| compound | functional | remark | shortest bond from adsorbate Ni to surface Al [Å] | shortest bond from adsorbate Ni to surface Ni [Å] | shortest bond from adsorbate C to surface Al [Å] | longest Ni-C bond length within the adsorbate [Å] | longest C-O bond length within the adsorbate [Å] |
|---|---|---|---|---|---|---|---|
| Ni(CO)3 on Al-terminated NiAl(100) | rev-vdW-DF2 | some starts fell apart, so it may be short-lived | 2.49 | 2.72 | 2.07 | 1.99 | 1.17 |